First-principles data

MgCu5Sn (P4/mmm) | PET-OMat-S (machine-learned potential) | cell volume per atom 15.2 A^3/atom
VCuIn2 (No. 123) | PET-OMat-S (machine-learned potential) | cell volume per atom 17.3 A^3/atom
Ru3Ni2 (R-3m) | PBEsol | cell volume per atom 12.4 A^3/atom
CrSCl (No. 156), at 6 GPa | rev-vdW-DF2 | cell volume per atom 17.1 A^3/atom